Within r2SCAN molecular dynamics, one impact of a neutral 25 eV He atom on rearranged form of amorphous Si3N4 with NH2 and NH (incident along the normal, aimed at a point 0.1 Å from the highest Si atom, on a line that passes 0.60 Å from H 0.7 Å above the top and 0.66 Å from N at the top, slab at 0 K, depths below the host's highest atom, negative above it) (remark: one trajectory, not a mean; a learned potential made the glass) is found to have a ΔE_pot(t = 0.4 fs) of 0.00 eV, a ΔE_pot(t = 2.2 fs) of 0.03 eV, a ΔE_pot(t = 4.1 fs) of 0.32 eV, a ΔE_pot(t = 6 fs) of 2.79 eV, a ΔE_pot(t = 8.2 fs) of 10.45 eV and a ΔE_pot(t = 8.8 fs) of 10.70 eV.
The recoil ejection of HfF3 from the surface of fluorinated monoclinic HfO2(001), with 7.6 bridging F per nm², then modified (added HF: 0.9 per nm²) (outward-normal kick to the whole HfF3 group incl. shared ligands, 4 Hf-O and 2 F-Hf bonds to the surface, Hf 1.74 Å below the highest atom, 1.06 nm² cell, 0 K, one trajectory, 11.89 eV recoil) was studied in r2SCAN molecular dynamics (remark: may be off, as the trajectory didn't conserve energy well), where its ΔE_pot(t = 17.8 fs) equals 1.50 eV, its ΔE_pot(t = 35.8 fs) equals 2.80 eV, its ΔE_pot(t = 56.8 fs) equals 4.50 eV, its ΔE_pot(t = 82.3 fs) equals 6.19 eV, its ΔE_pot(t = 113.8 fs) equals 7.89 eV and its ΔE_pot(t = 157.3 fs) equals 8.55 eV.
One impact of a neutral 25 eV He atom on bare W(100) (incident along the normal, on a line that passes 1.18 Å from W at the top and 1.79 Å from W at the top, slab at 0 K, depths below the host's highest atom, negative above it) was studied in r2SCAN molecular dynamics (remark: one trajectory, not a mean), where its ΔE_pot(t = 12.5 fs) equals 9.78 eV, its ΔE_pot(t = 15.3 fs) equals 12.70 eV, its ΔE_pot(t = 30.4 fs) equals 20.17 eV, its ΔE_pot(t = 46.3 fs) equals 10.18 eV, its ΔE_pot(t = 87.4 fs) equals 17.09 eV and its ΔE_pot(t = 140.3 fs) equals 14.47 eV.
One impact of a neutral 15 eV Ar atom on monolayer of WS2 (incident along the normal, aimed at a point 0.1 Å from the middle of the widest gap between the top atoms, on a line that passes 1.73 Å from S at the top and 1.87 Å from S at the top, slab at 0 K, depths below the host's highest atom, negative above it) was studied in r2SCAN molecular dynamics (remark: one trajectory, not a mean), where its ΔE_pot(t = 72.1 fs) equals 8.36 eV, its ΔE_pot(t = 86 fs) equals 5.75 eV, its ΔE_pot(t = 96.9 fs) equals 4.07 eV, its ΔE_pot(t = 107.2 fs) equals 4.24 eV and its ΔE_pot(t = 151.4 fs) equals 3.07 eV.
The recoil ejection of AlF from the surface of α-Al2O3(0001), clean to start with, with oxygen replaced by 2 fluorine atoms at 7.3 per nm² (AlF (bridging ligands included) given a 8.921 eV kick normal to and out of the surface, 2 Al-O, 3 Al-F and 1 F-Al bonds to the surface, Al lying 1.30 Å below the top atom, 1.37 nm² lateral cell, 0 K, one MD run) was studied in r2SCAN molecular dynamics (remark: may be off, as the trajectory didn't conserve energy well), where its ΔE_pot(t = 8.88 fs) equals 1.81 eV, its ΔE_pot(t = 19.06 fs) equals 3.11 eV, its ΔE_pot(t = 31.86 fs) equals 4.14 eV, its ΔE_pot(t = 47.88 fs) equals 4.80 eV, its ΔE_pot(t = 64.65 fs) equals 4.89 eV and its ΔE_pot(t = 84.25 fs) equals 4.94 eV.
Within r2SCAN molecular dynamics, one impact of a neutral 25 eV Ar atom on a-SiO2 surface with 4.1 Si-CH3 moieties per nm² (impinging along the normal, lateral distances 0.98 Å to H raised 1.2 Å above the top and 1.54 Å to H raised 1.4 Å above the top, 0 K slab, depths referenced to the host's top atom (positive below, negative above)) (remark: the total energy wasn't well conserved; one trajectory, not a mean; a learned potential made the glass) is found to have a ΔE_pot(t = 1.2 fs) of 0.00 eV, a ΔE_pot(t = 7.1 fs) of 0.24 eV, a ΔE_pot(t = 13.1 fs) of 1.59 eV, a ΔE_pot(t = 19.4 fs) of 4.50 eV, a ΔE_pot(t = 26.3 fs) of 7.68 eV and a ΔE_pot(t = 34.9 fs) of 7.93 eV.
The recoil ejection of ZrF from the surface of (-111) facet of monoclinic ZrO2, bare before replacement of O by 2 F at 10.5 nm⁻² (ZrF (bridging ligands included) given a 19.78 eV kick normal to and out of the surface, 3 Zr-O, 4 Zr-F and 1 F-Zr bonds to the surface, Zr lying 4.33 Å below the top atom, 1.33 nm² lateral cell, 0 K, one MD run) was studied in r2SCAN molecular dynamics (remark: may be off, as the trajectory didn't conserve energy well), where its ΔE_pot(t = 278.82 fs) equals 11.26 eV.
The recoil ejection of H from the surface of hydroxylated β-Ga2O3(010), with 5.8 terminal OH and 5.8 bridging OH per nm² (kick along the outward normal to the H atom, which has 1 H-O bond to the surface and is outermost, 1.37 nm² cell at 0 K, one trajectory after a recoil of 5.703 eV) was studied in r2SCAN molecular dynamics, where its ΔE_pot(t = 1.79 fs) equals 2.53 eV, its ΔE_pot(t = 4.55 fs) equals 4.56 eV, its ΔE_pot(t = 9.21 fs) equals 5.17 eV, its ΔE_pot(t = 15.95 fs) equals 5.37 eV and its ΔE_pot(t = 23.96 fs) equals 5.42 eV.
Within r2SCAN molecular dynamics, the recoil ejection of Si from the surface of hydrogen-terminated Si0.5Ge0.5 (100) in the 2×1 reconstruction with singly capped dimer atoms (kick along the outward normal to the Si atom, which has 3 Si-Ge and 1 Si-Si bonds to the surface and lies 2.69 Å below the highest atom, 1.22 nm² cell at 0 K, one trajectory after a recoil of 11.6 eV) is found to have a ΔE_pot(t = 56.05 fs) of 7.35 eV, a ΔE_pot(t = 68.57 fs) of 8.15 eV, a ΔE_pot(t = 81.77 fs) of 8.72 eV, a ΔE_pot(t = 99.37 fs) of 9.24 eV, a ΔE_pot(t = 119.17 fs) of 9.62 eV and a ΔE_pot(t = 145.57 fs) of 9.88 eV.
Within r2SCAN molecular dynamics, the recoil ejection of H from the surface of bare p(2×2) buckled-dimer (100) surface of silicon modified by adding 5.1 HBr per square nanometer (single trajectory, H bonded to 1 surface Si atom and 1.07 Å lower than the highest atom, given 3.932 eV of kinetic energy along the outward normal, 1.18 nm² supercell, T = 0 K) is found to have a ΔE_pot(t = 84.98 fs) of 3.66 eV and a ΔE_pot(t = 96.96 fs) of 3.63 eV.
Within r2SCAN molecular dynamics, one impact of a neutral 5 eV F atom on uncovered Cu(111) substrate (incidence ⊥ surface, two top-layer Cu atoms 0.71 and 1.90 Å off the incident axis, slab T = 0 K, depth from the top host atom (+ below, − above)) (remark: the total energy wasn't well conserved; one trajectory, not a mean) is found to have a ΔE_pot(t = 1.1 fs) of -1.97 eV, a ΔE_pot(t = 8.3 fs) of -3.20 eV, a ΔE_pot(t = 15.1 fs) of -3.19 eV, a ΔE_pot(t = 21 fs) of 1.62 eV, a ΔE_pot(t = 25.5 fs) of -2.14 eV and a ΔE_pot(t = 35 fs) of -3.05 eV.
One impact of a neutral 15 eV Ar atom on GaN(0001) with θ(Cl) = 3/4 ML, 1 ML being one per top Ga (impinging along the normal 0.1 Å from the top atom (Cl), path 0.13 Å from Cl raised 2.1 Å above the top and 0.40 Å from Ga at the top, 0 K substrate, depth positive below the host's top atom, negative above) was studied in r2SCAN molecular dynamics (remark: the total energy wasn't well conserved; one trajectory, not a mean), where its ΔE_pot(t = 1.3 fs) equals -0.02 eV, its ΔE_pot(t = 8.9 fs) equals 0.07 eV, its ΔE_pot(t = 16.6 fs) equals 1.04 eV, its ΔE_pot(t = 25.1 fs) equals 6.12 eV, its ΔE_pot(t = 29.7 fs) equals 8.45 eV and its ΔE_pot(t = 54.2 fs) equals 3.91 eV.
Within r2SCAN molecular dynamics, the recoil ejection of Zn from the surface of OH-terminated a-InGaZnO4, reconstructed, with 3.4 Cl/nm² substituted for OH (Zn kicked along the outward surface normal with 14.59 eV, bonded by 3 Zn-O and 1 Zn-Cl bonds, 1.79 Å beneath the topmost atom, 1.16 nm² supercell, T = 0 K, single trajectory) (remark: a learned potential made the glass) is found to have a ΔE_pot(t = 8.22 fs) of 0.80 eV, a ΔE_pot(t = 16.91 fs) of 1.94 eV, a ΔE_pot(t = 24.41 fs) of 2.06 eV, a ΔE_pot(t = 33.41 fs) of 2.68 eV, a ΔE_pot(t = 43.91 fs) of 4.24 eV and a ΔE_pot(t = 54.41 fs) of 5.80 eV.
One impact of a neutral 25 eV F atom on free sheet of graphene (incidence ⊥ surface, two top-layer C atoms 1.10 and 1.11 Å off the incident axis, slab T = 0 K, depth from the top host atom (+ below, − above)) was studied in r2SCAN molecular dynamics (remark: one trajectory, not a mean), where its ΔE_pot(t = 35.2 fs) equals 14.54 eV, its ΔE_pot(t = 46.2 fs) equals 14.63 eV, its ΔE_pot(t = 68.6 fs) equals 11.53 eV, its ΔE_pot(t = 77.2 fs) equals 11.48 eV, its ΔE_pot(t = 85.9 fs) equals 10.79 eV and its ΔE_pot(t = 104.3 fs) equals 10.80 eV.
Within r2SCAN molecular dynamics, the recoil ejection of GeF from the surface of bare p(2×2) buckled-dimer (100) surface of germanium modified by adding 1.6 HF per square nanometer (GeF group with 3 Ge–Ge bonds to the solid and its Ge at 1.68 Å below the outermost atom, launched as a whole with 6.676 eV along the outward normal, 1.28 nm² surface cell, T = 0 K, single trajectory) is found to have a ΔE_pot(t = 145.3 fs) of 4.74 eV, a ΔE_pot(t = 179.8 fs) of 5.10 eV and a ΔE_pot(t = 220.3 fs) of 5.29 eV.
Within r2SCAN molecular dynamics, the recoil ejection of Al from the surface of surface obtained by adding 10.9 O atoms per nm² to bare Al(111) (θ = 0° kick along the outward normal to Al, 9.519 eV, anchored by 9 Al-Al and 3 Al-O bonds, 0.68 Å below the highest atom, 0.83 nm² cell, 0 K, single trajectory) is found to have a ΔE_pot(t = 6.62 fs) of 0.57 eV, a ΔE_pot(t = 13.46 fs) of 0.78 eV, a ΔE_pot(t = 19.24 fs) of 1.01 eV, a ΔE_pot(t = 26.53 fs) of 2.76 eV, a ΔE_pot(t = 33.54 fs) of 3.85 eV and a ΔE_pot(t = 43.32 fs) of 4.36 eV.
Within r2SCAN molecular dynamics, one impact of a neutral 50 eV Ar atom on bare Ru(0001) (incident along the normal, on a line that passes 0.77 Å from Ru at the top and 1.30 Å from Ru 2.0 Å below the top, slab at 0 K, depths below the host's highest atom, negative above it) (remark: one trajectory, not a mean) is found to have a ΔE_pot(t = 0.8 fs) of -0.03 eV, a ΔE_pot(t = 5 fs) of -0.02 eV, a ΔE_pot(t = 9.2 fs) of 0.16 eV, a ΔE_pot(t = 13.4 fs) of 1.34 eV, a ΔE_pot(t = 17.8 fs) of 10.84 eV and a ΔE_pot(t = 22 fs) of 27.86 eV.
Within r2SCAN molecular dynamics, one impact of a neutral 25 eV Ne atom on uncovered Mo(110) substrate (projectile launched perpendicular to the surface, aimed to miss top-layer molybdenum by 0.87 Å and molybdenum 2.1 Å deep by 0.84 Å, 0 K substrate, depths taken from the highest host atom, negative above it) (remark: one trajectory, not a mean) is found to have a ΔE_pot(t = 280.5 fs) of 4.86 eV.
One impact of a neutral 50 eV Ar atom on initially bare TiN(100), after adding 8.4 Cl per nm² (impinging along the normal 0.1 Å from the top atom (Cl), path 0.10 Å from Cl raised 2.2 Å above the top and 0.10 Å from Ti at the top, 0 K substrate, depth positive below the host's top atom, negative above) was studied in r2SCAN molecular dynamics (remark: one trajectory, not a mean), where its ΔE_pot(t = 228.6 fs) equals 24.22 eV and its ΔE_pot(t = 565.4 fs) equals 12.97 eV.